## OH-covered amorphous HfO₂ (6.7 nm⁻²) at a HF coverage of 6.7 nm⁻², 1.20 nm^2 surface supercell
r2SCAN+rVV10 results
remark: a rebuilt layer, which a real surface needn't reach; from a provisional projection; one patch of a glass that a learned potential made
mean F-Hf ICOHP for added F bonded to 1 Hf: -5.26 eV
avg. F-Hf bond order from ICOBI, added F on 1 Hf: 0.57